Computed values

At the DFT-LDA level, ordered ZrS$_{0.5}$SeTe$_{0.5}$ [No. 6] (+2.4% uniaxial strain along [001]) shows a volume per atom of 24.5 Å³ per atom.
According to PET-OMat-S (machine-learned potential), Mg2Cd2S3Te [R3m] (remark: without LO-TO splitting) has a highest-frequency Γ mode without LO–TO splitting of 357 cm⁻¹.
According to AM05, GaNbF$_6$ [No. 225] has a volume per atom of 23.1 Å³ per atom.
According to GGA-PBEsol, LiInTe$_2$ [No. 164] (+0.75% uniaxial strain along [11-20]) has an E(ε) − E(0) of 0.228 meV per atom and a tension-positive uniaxial stress of 0.367 GPa.
At the HSE06 hybrid DFT level, BaLa2Se3 [P-3m1] (+3.6% shear strain between [11-20] and [0001]) shows an average DOS within approximately ±0.2 eV of the Fermi level of 0.313 states/eV per atom, an E(ε) − E(0) of 5.811 meV per atom and a shear stress τ of 1.703 GPa.
At the HSE06+D3(BJ) level, ordered BiSI$_{0.5}$Cl$_{0.5}$ [No. 6] shows a calculated band gap of 2.24 eV.
At the HISS level, Ag$_2$BiAsO$_6$ [No. 5] (remark: doubtful: the cell and its end members may not have kept one structure) shows a ΔE$_{mix}$ vs. C2/m AgAsO$_3$ and C2/m AgBiO$_3$ of 17.54 meV per atom.
According to HISS, MgPt$_2$Al [No. 123] has an average DOS within approximately ±0.2 eV of the Fermi level of 0.198 states/eV per atom, a mean Fermi speed of 9.973 10⁵ m/s, an arithmetic mean of the Voigt and Reuss shear moduli of 81.52 GPa, an E$_{Hill}$ of 209.6 GPa, an elastic stiffness constant C$_{11}$ of 296.5 GPa and an elastic stiffness constant C$_{12}$ of 75.33 GPa.